Simulation summary

magnesium silver aluminum selenide (MgAgAlSe3) (Cm) (Cm atomic arrangement with 57% mixed pairs) was studied in B1WC (remark: doubtful: it includes the strain energy of another functional's geometry), where its energy relative to the Cm ordering with 71% unlike pairs equals 60.58 meV per atom.